At the transition-state theory on optB88-vdW//r²SCAN+rVV10 level, the reaction O-H* + SiMe3(NHSiMe3) → O-SiMe3* + SiMe3(NH2) (SiMe3(NHSiMe3) = hexamethyldisilazane) on amorphous HfO2 with 6.7 OH per nm² (1.19 nm² cell, gas at 10 Pa) (remark: r2SCAN+rVV10 missed its lab check on sticking probabilities; a lower path may exist; one patch of a glass that a learned potential made) shows a log10 of the net rate per site in s⁻¹, ignoring competing reactions (150 °C) of -1.3, a log10 of the net rate per site in s⁻¹, ignoring competing reactions (250 °C) of -1.7, a log10 of the net rate per site in s⁻¹, ignoring competing reactions (350 °C) of -2.0 and a log10 of the net rate per site in s⁻¹, ignoring competing reactions (450 °C) of -2.2.

At the HSE06 hybrid DFT level, Ce(Mg) in MgO (defect charge of +2) shows an on-site force constant of Ce (in any direction) of 28.5 eV/Å².

According to B2GP-PLYP-D3(BJ)//ωB97X-D3(BJ), gaseous Ga(iPr)2 (name: diisopropylgallium) (remark: not checked against measurements) has a vertical ionization energy of 6.54 eV, an adiabatic ionization energy of 5.61 eV, a vertical electron affinity of 0.67 eV, an adiabatic electron affinity of 1.07 eV and an anion vertical detachment energy of 1.32 eV.

According to PBE0-D3(BJ)//ωB97X-D3(BJ), the gas-phase insertion WCl5 + SiF2 → W(SiClF2)Cl4 (remark: the same calculation in ωB97M-V missed its lab check on transition metals' reaction enthalpies; strong spin-orbit coupling is left out) has a reaction enthalpy at 298 K of -160.3 kJ/mol.

At the GGA-PBEsol level, Bi8Pt5I3 (#12) (r2SCAN-optimized geometry with lattice parameters b < c < a) (remark: without dispersion, so weakly bound layers or chains may lie too far apart) shows a product ρλ of resistivity and mean free path (constant mean free path, from the conductivity's mean over directions) of 49.8 ×10⁻¹⁶ Ω m².

At the LAK on r²SCAN geometries level, an In atom (bonded to 5 O; 3.18 Å from the defect) at interstitial H (charge +1; as a hydroxyl; nearest metals Zn at 2.2 Å, Zn at 2.4 Å, Zn at 2.4 Å, Ga at 2.6 Å and Zn at 2.8 Å) in a-InGaZnO (In:Ga:Zn = 1:3:6) (remark: such values missed their lab check, which had only other elements; a learned potential made the glass; includes a lasting rearrangement of the glass) shows a quadrupole coupling C_Q of ¹¹⁵In of 256 MHz.

According to rev-vdW-DF2, the reaction Ti(CH3CH(CH3)O)4* → Ti(CH3CH(CH3)O)3* + CH3CH(CH3)O* on Al-terminated γ-TiAl(110) has a Ti-O distance in the transition state (breaking bond) of 3.05 Å, a magnitude of the transition state's imaginary frequency (rigid slab) of 153 cm-1, a net Bader charge on the adsorbate in the transition state of -2.13 e and a zero-point correction to the forward barrier of -0.04 eV.

According to HSE06 on r²SCAN geometries, an O atom (of a hydroxyl; neighbours Ga at 1.97 Å (which has 5 O), Zn at 2.10 Å (4 O), Zn at 2.21 Å (4 O); H at 0.971 Å; 0.97 Å from the defect) at interstitial H (charge +1; as a hydroxyl; nearest metals Ga at 2.3 Å, Zn at 2.4 Å, Zn at 2.5 Å, Zn at 2.6 Å and In at 3.1 Å) in a-InGaZnO (In:Ga:Zn = 1:1:2) (remark: such values missed their lab check; a learned potential made the glass) has a quadrupole coupling C_Q of ¹⁷O of -5.55 MHz and a field-gradient asymmetry η of 0.44.